First-principles data

DFT-r2SCAN run on ordered Sn0.2Si0.4Ge0.4 (Cm), under 0.5 GPa finished: calculated minimum direct band gap = 0.710 eV
DFT-HSE06 run on cubic double perovskite strontium aluminum tantalate finished: calculated minimum direct band gap = 5.210 eV
DFT-PBEsol run on LaScCu2O2Te2 (P4mm) finished: calculated minimum direct band gap = 0.983 eV
B3LYP run on LuYO3 (P21/m), on the lattice of LaYO3 finished: calculated minimum direct band gap = 4.740 eV
DFT (LDA) run on In3GaSe2S2 (R3m) finished: calculated minimum direct band gap = 0.461 eV
B3LYP run on SnSi2 (I-4m2), +2% isotropic strain within the (001) plane finished: calculated minimum direct band gap = 1.347 eV
DFT-HSE06 run on Li5NBr2 (Immm) finished: calculated minimum direct band gap = 3.534 eV
DFT (LDA) run on AlBN2 (P-4m2), under 4 GPa finished: calculated minimum direct band gap = 3.083 eV